Relaxed structures from a DFT study of the gas-phase protolysis WBr5 + CH3OH → W(CH3O)Br4 + HBr

They can include metastable forms and fragments. Learned potentials proposed many of the starting structures.

A free molecule (4 Br, 1 C, 3 H, 1 O and 1 W atoms, doublet), relaxed in ωB97X-D3(BJ):
10
pbc="F F F"
W 1.12 -0.103 0.573
Br 2.541 1.835 0.561
Br 1.564 -0.355 -1.842
Br 0.92 0.12 3.008
Br 2.013 -2.311 0.898
C -1.691 0.167 -0.691
H -2.159 1.157 -0.601
H -1.27 0.022 -1.698
H -2.415 -0.624 -0.451
O -0.623 0.091 0.244

The reactants' complex (5 Br, 1 C, 4 H, 1 O and 1 W atoms, doublet), relaxed in ωB97X-D3(BJ):
12
pbc="F F F"
W 1.274 -0.549 0.532
Br 1.485 1.852 0.892
Br 0.491 -0.796 2.831
Br 1.487 -0.113 -1.873
Br 3.472 -1.268 0.908
Br 0.271 -2.735 -0.029
C -1.451 0.921 -0.765
H -2.473 1.182 -0.459
H -1.439 0.444 -1.755
H -0.82 1.816 -0.777
O -0.892 0.033 0.225
H -1.404 -0.788 0.27
